Simulation summary

KScTi2O6 (Pmm2); PBE+U; calculated minimum direct band gap 3.584 eV
HfZrO4 (#115), +0.8% strain applied along the [110] axis; GW (G0W0 from PBE); calculated minimum direct band gap 5.923 eV